We ran r2SCAN ΔSCF on an In atom (with a share of the trapped electrons; neighbours O at 2.15, 2.27, 2.36 and 2.39 Å; nearest metal Zn at 2.91 Å; 2.65 Å from the defect) at interstitial H (charge -1; as a hydroxyl; nearest metals Zn at 2.3 Å, Zn at 2.5 Å, In at 2.6 Å, In at 2.6 Å and In at 2.9 Å) in amorphous In-Ga-Zn oxide (In:Ga:Zn = 3:1:2) (remark: not checked against measurements; a learned potential made the glass; it may ionize in a larger cell; metals trap two of the electrons, and in HSE06 such forms are almost never as stable as charge +1; without the cell's charged background, about 0.2 eV higher per unit of positive charge) and found that its In 3d core-level shift (CLS) from the mean In binding energy in the pristine film is -0.33 eV.
When the aqueous equilibrium [Zn(HSO4)(H2O)5]⁺ ⇌ [Zn(SO4)(H2O)5] + H⁺ (ligand, in any protonation state: sulfate) is calculated with PBE0-D3(BJ)/SMD//B3LYP-D4 with 12 explicit outer waters (remark: the same calculation in ωB97M-V/SMD missed its lab check; the method's mean absolute error on like measurements is 2.2 log units), the −log₁₀ Ka (T = 25 °C) is -1.8.